Computed values

[r2SCAN] Ru in Fm-3m, Pd on Ru's site at the coherent twin boundary on (111) (remark: not checked against measurements; the reference site may not be converged): ΔE_seg (site adjacent to the fault plane, nearest position, negative = segregation favored) = 0.267 eV, E_seg at the most stable site near the fault, negative for binding = -0.065 eV
[PBEsol on r²SCAN geometries] Cu in Fm-3m, Ta substituting for Cu at the (111) coherent twin boundary (remark: not checked against measurements): ΔE_seg (site adjacent to the fault plane, nearest position, negative = segregation favored) = 0.044 eV, E_seg at the most stable site near the fault, negative for binding = -0.012 eV
[HSE06 on r²SCAN geometries] SiC in F-43m, interstitial He at the antiphase boundary on (110), after sliding sideways from the ideal structure, charge 0 (remark: not checked against measurements): E_seg at the most favorable fault site, negative for attraction to the fault = -0.322 eV
[PBEsol on r²SCAN geometries] GaN in P6₃mc, substitutional Sc on the Ga site at the (10-10) IDB*, charge state 0 (remark: not checked against measurements): ΔE_seg (site adjacent to the fault plane, nearest position, negative = segregation favored) = -0.123 eV